Formula & Case & Theory & Remark & Initial-state O 1s core-level binding energy shift relative to the O average in the defect-free film [eV] & O 1s binding energy shift in the initial-state approximation, relative to the same atom without the defect [eV] \\
\hline
amorphous oxide of In and Ga in the atomic ratio 1:2 & O atom (bonded to 1 In and 2 Ga; 3.19 Å from the defect) at interstitial H (charge -1; as H on metal; nearest metals In at 1.8 Å, Ga at 2.1 Å, Ga at 3.1 Å, Ga at 3.4 Å and Ga at 3.7 Å) & r2SCAN & not checked against measurements; a learned potential made the glass; usually not the lowest form at this charge; without the cell's charged background, about 0.2 eV higher per unit of positive charge; with the core hole its sign may differ & -0.36 & 0.02 \\